r²SCAN gives Mg$_3$ZnO$_4$ (P$\bar{6}$m2, no. 187) a formation energy from the elements of -2.6 eV/atom. r²SCAN predicts that NiAuTe (C2/m) has a net magnetization of 0.0 μB/atom. PBEsol gives Ba4TiTa3O12 (P4/mmm) a shear modulus of 105 GPa and a Young's modulus (Y) of 266 GPa. r2SCAN+rVV10 predicts that tellurium tetraiodide (TeI$_4$) (C2/c, no. 15) has a net magnetization of 0.0 μB/atom. r²SCAN gives BaMn$_2$SbP (I4mm, no. 107) a net magnetization of 0.0 μB/atom. r²SCAN gives Ni$_5$N (I4/m, no. 87) a formation energy from the elements of 0.1 eV/atom. r2SCAN+rVV10 predicts that MoCuGeP$_3$ (P3m1, no. 156) has a bulk elastic modulus of 117 GPa. r2SCAN+U predicts that Ni2HfO5 (P1) has a formation energy from the elements of -1.9 eV/atom. LDA gives FePd$_2$Be$_3$ (P4/mmm, no. 123) a calculated band gap of 0.0 eV. r²SCAN predicts that LiSiBO$_4$ (Pc, no. 7) has a theoretical density of 2.77 g cm⁻³, an E$_{compound}$ − E$_{competing}$ phases of -5 meV atom⁻¹ and a cohesive energy E$_c$ of 6.17 eV/atom. r2SCAN+rVV10 predicts that Ta2PtTe5 (Cmcm) (no spin) has an atomic volume of 28 A^3/atom. r2SCAN+U gives Sc2GaTiO5 (P-1) (remark: the magnetic order is undecided) a net magnetization of 0.1 μB/atom.